First-principles data

When the (100) surface of AlB2N3 in Imm2 (4.1 Å film) is calculated with DFT-LDA, the EA is 4.67 eV. When B2 RuAl(110) in Pm-3m, No. 221 (10.6 Å thick film) is calculated with DFT-LDA, the DOS near E_F (about ±0.2 eV) is 0.985 states/eV per atom. When a (11-20)-cut slab of ordered Hf0.5Zr0.5 (around 10 angstroms thick, outermost hafnium swapped out for magnesium) is calculated with r²SCAN+SOC, the DOS near E_F (about ±0.2 eV) is 0.899 states/eV per atom. When a neutral Hf-on-V antisite in HfVO4 in Pmn21 (24-atom cell) is calculated with mBJ, the total magnetic moment per cell is 3 μB and the maximum atom-resolved spin moment is 0.911 μB. When a 2D sheet of ordered Sn0.5Ge0.5Sb2Se4 is calculated with rSCAN (remark: doubtful), the ionization potential (IP) is 5.65 eV. We ran DFT-LDA on the (0001) surface of corundum-type Ti2O3 in R-3c (9.3 Å film) and found that its DOS near E_F (about ±0.2 eV) is 1.019 states/eV per atom. We ran rVV10 on a 2D sheet of monoclinic VSnS4 in C2/m, No. 12 (2-layer) and found that its cleavage energy E_cl is 0.36 J m⁻². We ran DFT (PBEsol) on a (110)-cut slab of VFe (around 10 angstroms thick, outermost vanadium swapped out for cobalt) (remark: doubtful) and found that its work function is 4.79 eV. When a neutral H interstitial (H_i) in orthorhombic TaW2 in Fmmm, No. 69 (36-atom host supercell) is calculated with DFT (PBE), the DOS near E_F (about ±0.4 eV) is 0.458 states/eV per atom. We ran RPBE on Ti4Si3Ge in P2/m (under -1% of biaxial strain in the (001) plane (on the ordered crystal's own axes)) and found that its DOS near E_F (about ±0.4 eV) is 0.592 states/eV per atom. We ran PBE+rVV10L on cubic LaB12(001) in Fm-3m, No. 225 (11.4 Å thick film) (remark: doubtful: it includes the strain energy of another functional's geometry) and found that its specific surface energy is 3.49 J m⁻². When orthorhombic BaLaBi(010) in Imm2, No. 44 (5.2 Å thick film) is calculated with DFT (PBE), the specific surface energy is 0.42 J m⁻².